{"formula": "Cs2NiGaO4", "sg": "I-4", "xc": "r²SCAN+U", "magnetic moment per atom [Bohr magnetons per atom]": 0.00}
{"formula": "corundum-type Co4Nb2O9", "xc": "r²SCAN+U", "magnetic moment per atom [Bohr magnetons per atom]": 0.00}
{"formula": "BaAg2GeS4", "sg": "I222", "xc": "r2SCAN", "magnetic moment per atom [Bohr magnetons per atom]": 0.00}
{"formula": "lambda-Ta2O5", "xc": "HSE06", "magnetic moment per atom [Bohr magnetons per atom]": 0.00}